{"formula": "ZrTi5N6", "sg": "C2/m, no. 12", "xc": "RPBE", "adsorption energy of atomic oxygen at the GGA-RPBE level [eV]": -0.68}
{"formula": "Li2NiSnO4", "sg": "P2/m", "xc": "HSE", "formation energy per atom [eV per atom]": -1.79}
{"formula": "InGa2N3", "sg": "Cmc21", "xc": "derived from HSE06, and from the study of doping limits (r²SCAN+rVV10, against HSE06's band edges)", "energy difference between the n-type and p-type doping limits [eV]": 3.57}
{"formula": "Nb3Sb", "sg": "Pm-3n", "case": "(221) surface", "xc": "GGA-PBEsol", "electron work function [eV]": 3.87}
{"formula": "(001)-oriented KAsO3 surface", "sg": "P212121, no. 19", "xc": "r²SCAN", "ionization potential (IP) [eV]": 6.79}
{"formula": "Ti2Co5GaB2", "sg": "P4/mbm", "case": "(110) surface", "xc": "r²SCAN", "E_surf [J m-2]": 2.58}
{"formula": "KGe2N3", "sg": "Cmc21", "xc": "HSE06+D3", "V/N [Å^3/atom]": 12.7}
{"formula": "Hg2Ni2SF6", "sg": "Fd-3m, no. 227", "xc": "r²SCAN", "V/N [Å^3/atom]": 14.0}
{"formula": "SnS2", "sg": "Fd-3m", "case": "Sb on Sn's site", "xc": "r²SCAN, against HSE06's band edges", "donor ionisation energy (EC − ED) [eV]": 0.78, "energy separation between the deepest defect level and the nearest band edge [eV]": 0.78, "defect PL peak position [eV]": 0.85, "classical capture barrier [eV]": 0.41}
{"formula": "ordered Sc0.5In0.5N", "sg": "Pmc21, no. 26", "xc": "HSE", "formation energy per atom [eV per atom]": -0.85}
{"formula": "NdCrO3", "sg": "Pnma", "xc": "r²SCAN", "formation energy per atom [eV per atom]": -3.16}
{"formula": "La3Au4Al4", "sg": "Immm, no. 71", "xc": "r²SCAN", "formation energy per atom [eV per atom]": -0.81}